LDA gives Mg3Cu2In2 (space group R-3m) a density of electronic states g(E) within roughly 0.2 eV on either side of the Fermi level of 0.293 states/eV per atom.
TPSS predicts that Pd3Au3In2 (space group Pmmm) (-1.5% uniaxial strain along [001]) has a calculated band gap of 0.0 eV.
HSE06 gives C12H30I4N2 (space group C2/m) (remark: doubtful) a m_e* of 2.44 m₀.
Experimentally, TaPt (phase not stated) has a band gap of 0 eV (a metal, no gap). AM05 predicts that TaPt (space group Pm-3m) has a calculated band gap of 0.0 eV.